DFT results

- ordered TiTa0.5Nb0.5C2 in P4mm, tetragonal: PBEsol bulk modulus 299 GPa
- AgCu3 in P4/mmm, tetragonal, neutral Cu vacancy (V_Cu) (next to 12 Cu), 32-atom cell: r2SCAN density of states within about 0.4 eV of the Fermi level 0.282 states/eV per atom
- Ba3P2O2Se6 in P-3m1, trigonal: PBEsol bulk modulus 32 GPa
- CaAuZn3 in Cmcm, orthorhombic: SevenNet-0 (machine-learned potential) shear modulus (Hill average) 9.74 GPa, Young's modulus (Hill average) 27.70 GPa, Poisson's ratio (Hill average) 0.422, longitudinal speed of sound in a polycrystal 3.136 km/s, transverse speed of sound in a polycrystal 1.155 km/s, elastic Debye temperature 144.5 K
- Na2HgSnSe4 in I-4, tetragonal: AM05 hole mass (harmonic mean over directions) 0.516 m_e
- Ba2AgGa3 in Fmmm, orthorhombic, Sr atom occupying a Ba lattice site (Sr_Ba) (next to 2 Ag and 10 Ga), 1 in 8: r2SCAN+SOC density of states within about 0.4 eV of the Fermi level 0.625 states/eV per atom
- MgTe2 in Pnnm, (010) surface, 7.0 Å film: HSE06 surface energy 0.25 J/m²
- Ta5WRu4 in P4/mmm, tetragonal: PBEsol energy of formation -0.27 eV per atom
- ordered Sc2CS0.5Se0.5 in P-6m2, hexagonal: r2SCAN lattice constant a 3.477 Å, lattice constant c 12.11 Å
- Cr3CoTe8 in C2/m, monoclinic, freestanding sheet, 2 layers: PBEsol+DMFT largest lasting moment of a d shell in the paramagnet 3.134 μB, largest instantaneous moment of a d shell 3.393 μB
- AuAg3 in Cmcm, orthorhombic: r2SCAN volume 17.4 Å³ per atom
- MgAu5Al in P4/mmm, tetragonal, In atom occupying an Au lattice site (In_Au) (12-fold site), 1 in 20: r2SCAN+SOC substitution energy 0.21 eV